Simulation summary

Within r2SCAN+rVV10, an unsupported 6-cation-layer Hf0.5Zr0.5O2 (111) slab cleaved from the monoclinic P21/c phase (Hf and Zr planes in alternation, bare slab, 1 Sr substituted for Hf and 1 O vacancy per 49 Å² cell, dopants at mid-thickness) (remark: not checked against measurements) is found to have a solution energy (taking up rock-salt SrO and giving off monoclinic HfO2) of 1.506 eV per Sr and a magnitude of the change on doping in the vacuum-level step of 0.35 eV.